{"compound": "GaBAs₂", "space_group": "#160", "method": "r²SCAN", "a-axis lattice constant [angstrom]": 3.696, "lattice constant c [angstrom]": 18.40, "density ρ [g/cm³]": 5.271, "average distance from each atom to its closest neighbor [angstrom]": 2.179, "minimum first-shell coordination distance d_min of B [angstrom]": 2.069, "first-shell B bond distance (max.) [angstrom]": 2.231}